DFT results

When the (11-20) surface of BaPdNiGa (R3m) (8.6 Å film) is calculated with r2SCAN, the work function φ is 2.95 eV.